Task: estimate the DFT-r2SCAN result for Ge_In in ScInMn2O6 (R3, No. 146) (1 in 4).
Answer: unit cell dimension a 5.206 angstrom, c lattice constant 14.06 angstrom, average distance from the impurity site to the 6 nearest atoms 1.941 angstrom and lattice volume change on a per-atom basis -0.457 %